First-principles data

crystal & functional & shortest C–Rh bond length between adsorbate and surface [angstrom] & shortest H–Rh bond length between adsorbate and surface [angstrom] & r_max(C–H), adsorbate-internal bonds [angstrom] \\
\hline
CH2 adsorbate on Rh(100) & rev-vdW-DF2 & 2.07 & 1.91 & 1.25 \\